## 4H-SiC, complex of a magnesium-for-silicon substitution and a boron-for-carbon substitution, kk configuration on the C and Si sublattices, M = 0 μ_B (q = -1) and 1 μ_B (q = -2), metastable structure at q = -1
HISS + one-dimensional multiphonon theory with HSE06 coupling results
remark: other routes probably dominate; such values missed their lab check badly, and real capture can be far faster
electron-capture cross section of the -1 charge state at 300 K, direct multiphonon process: 6.9e-21 cm²